{"formula": "HfF₄(100) surface", "case": "top Hf atom (originally bonded to 6 F) carrying 2 N2H4, 1.52 nm² supercell", "xc": "r2SCAN+rVV10", "q_Bader(Hf) [e]": 2.87, "Q_Bader(ligands, total) [e]": 0.33, "distance the Hf atom is displaced outwards [angstrom]": 0.13, "shortest hafnium–surface bond length [angstrom]": 2.07, "number of surface atoms still bonded to the Hf atom": 5}